{"compound": "FeCoGaSi", "space_group": "F-43m", "method": "PBEsol", "density of electronic states g(E) within roughly 0.4 eV on either side of the Fermi level [states/eV per atom]": 0.592}
{"compound": "Ta4Nb2C3", "space_group": "No. 156", "system": "point defect P_C (site 1 of 3), 1/12 substitution", "method": "HSE06", "substitutional energy [eV]": 2.2}